underdense amorphous InGaZnO4 of density 5.24 g/cm³, O atom (bonded to 1 In and 2 Ga at 1.84 to 2.13 Å), defect-free, melt-quenched sample 3 | r²SCAN with semicore states (remark: such values missed their lab check; a learned potential made the glass) | electric quadrupole coupling constant C_Q of the O-17 nucleus 4.80 MHz
a-SiO2 with a surface OH coverage of 4.1 per nm², reaction O-H* + MoF6 → O-MoF5* + HF at a full inhibitor layer of acetic acid (bound by AcOH + OH* → C2H3O2* + H2O; 3.4 per nm²), A = 1.45 nm², P = 10 Pa | transition-state theory on optB88-vdW//r²SCAN+rVV10 (remark: not checked against measurements; one patch of a glass that a learned potential made; the slab has a lower form; with estimated vibrations) | log10 of the net rate per site in s⁻¹ at 250 °C, ignoring competing reactions -17.7 | log10 of the net rate per site in s⁻¹ at 400 °C, ignoring competing reactions -14.0 | log10 of the net rate per site in s⁻¹ at 550 °C, ignoring competing reactions -11.7